Q: What does PET-OMat-S (machine-learned potential) give for SrAg2Y (Fm-3m)?
A: The formation enthalpy is -0.23 eV/atom.

Task: estimate the RPA@r²SCAN result for Pd2Mg3 (P-3m1).
Answer: formation enthalpy -0.55 eV/atom

Task: estimate the BEEF-vdW result for Al2In2NAs3 (P-4m2).
Answer: formation enthalpy -0.17 eV/atom

Task: estimate the PET-OMAD-S (machine-learned potential) result for ordered KMg0.5Cd0.5Bi (P-4m2).
Answer: formation enthalpy -0.42 eV/atom

Q: What does PET-MAD-S 1.6 (machine-learned potential) give for AgCs5I4 (I4/mmm)?
A: The formation enthalpy is -1.49 eV/atom.

Task: estimate the AM05 result for TaSi2C3 (I-4m2).
Answer: formation enthalpy 0.10 eV/atom

Q: What does N12 give for Cu2Te2S (C2/m)?
A: The formation enthalpy is 0.00 eV/atom.

Task: estimate the mBEEF result for PtCa2H4 (I4/mmm).
Answer: formation enthalpy -0.64 eV/atom

Experimentally, Pt2Si (I4/mmm) has a formation enthalpy of -213 kJ/mol, or -0.737 eV/atom (298 K).
Q: What does RPA@r²SCAN give for Pt2Si (diplatinum silicide) (P-62m)?
A: The formation enthalpy is -0.61 eV/atom.

Task: estimate the BEEF-vdW result for ordered GeS0.4Se0.6 (I4/mmm).
Answer: formation enthalpy -0.22 eV/atom

Task: estimate the r2SCAN meta-GGA result for ordered Ga0.75Al0.25As0.75Sb0.25 (Amm2).
Answer: formation enthalpy -0.41 eV/atom

Task: estimate the SevenNet-0 (machine-learned potential) result for NiCu2ScB (P4/mmm).
Answer: formation enthalpy -0.25 eV/atom

Task: estimate the DFT (PBEsol) result for FeMn2Ge (F-43m) (remark: doubtful).
Answer: formation enthalpy -0.19 eV/atom

Task: estimate the WC result for Ni7Fe (Fm-3m) (remark: doubtful: it includes the strain energy of another functional's geometry).
Answer: formation enthalpy -0.04 eV/atom

Q: What does DFT (PBEsol) give for MgCd2HgSe4 (I-42m)?
A: The formation enthalpy is -0.63 eV/atom.

Q: What does OFR2 give for GaZn2Au6Hf3 (Immm) (remark: doubtful: it includes the strain energy of another functional's geometry)?
A: The formation enthalpy is -0.44 eV/atom.

Q: What does r²SCAN+D3(BJ) give for TiSnSSe3 (P3m1)?
A: The formation enthalpy is -0.89 eV/atom.

Task: estimate the DFT (PBEsol) result for ZnPd2Sc (P4/mmm).
Answer: formation enthalpy -0.72 eV/atom

Q: What does DFT-LDA give for Sn5Si7 (P3m1)?
A: The formation enthalpy is 0.17 eV/atom.

Task: estimate the DFT (PBEsol) result for Ca4NBiTe (Cmcm).
Answer: formation enthalpy -1.24 eV/atom

Q: What does DFT (PBEsol) give for Sc2SnS4 (C2/m)?
A: The formation enthalpy is -1.51 eV/atom.

Q: What does RPA@r²SCAN give for Al2C (P63/mmc)?
A: The formation enthalpy is -0.17 eV/atom.

Task: estimate the DFT (PBEsol) result for AlYN2 (P3m1).
Answer: formation enthalpy -1.33 eV/atom

Task: estimate the PET-OMat-S (machine-learned potential) result for SnInAg8Au2 (Cm).
Answer: formation enthalpy -0.03 eV/atom

Task: estimate the LAK result for Al4GaN2As3 (I-4m2) (remark: doubtful: it includes the strain energy of another functional's geometry).
Answer: formation enthalpy -0.55 eV/atom

Q: What does MACE-MPA-0 (machine-learned potential) give for AuCaGe (P63/mmc)?
A: The formation enthalpy is -0.68 eV/atom.

Q: What does DFT-LDA give for InAg4 (C2/m) (remark: doubtful: it includes the strain energy of another functional's geometry)?
A: The formation enthalpy is -0.03 eV/atom.

In the lab, GaP (F-43m) shows a formation enthalpy of -101 kJ/mol.
Q: What does DFT-LDA give for GaP (gallium monophosphide) (Pa-3) (remark: doubtful: it includes the strain energy of another functional's geometry)?
A: The formation enthalpy is -0.25 eV/atom.

Q: What does DFT-LDA give for ZrWS4 (P-6m2) (remark: doubtful: it includes the strain energy of another functional's geometry)?
A: The formation enthalpy is -1.19 eV/atom.

Task: estimate the r2SCAN meta-GGA result for CuAgFrPo2 (I-4m2).
Answer: formation enthalpy -0.30 eV/atom

Q: What does DFT (PBEsol) give for AgY5 (P4/mmm)?
A: The formation enthalpy is -0.08 eV/atom.

Q: What does SCAN give for Al4WV3Nb4 (P2/m) (remark: doubtful: it includes the strain energy of another functional's geometry)?
A: The formation enthalpy is -0.23 eV/atom.